Calculations on Sc2ZrCo3 (space group P4/mmm, no. 123) with SevenNet-0 (machine-learned potential) yield a volume per atom of 15.6 Å³/atom.
With r²SCAN, we obtain for the (100) surface of Sc2In3 (space group P4/m, no. 83) (thickness t = 10.6 Å) a surface energy γ of 1.08 J m⁻².
With rMS-RPBEl, we obtain for the (010) surface of InAl4As2Sb3 (space group Cm, no. 8) (thickness t = 4.3 Å) a theoretical lowest direct bandgap of 1.845 eV.
Calculations on Sn-site Sb (Sb_Sn) (site 2 of 2) in CaPd12Sn3 (space group P4/mmm, no. 123) (site fraction 1/6) with MS-PBEl (remark: doubtful: it includes the strain energy of another functional's geometry) yield an energy of substitution of 0.27 eV.